Computed values

## Lu1 Sc5 Se4 Te4 (space group P$\bar{1}$)
r2SCAN results
calculated band gap: 0.00 eV

## ZnSe2 (space group Fm-3m)
WC results
calculated band gap: 0.00 eV

## Cu2 S2 Sr1 (space group P$\bar{3}$m1)
r2SCAN50 results
calculated band gap: 4.99 eV

## 2H-TaS$_{2}$
HSE06+D3(BJ) results
calculated band gap: 0.00 eV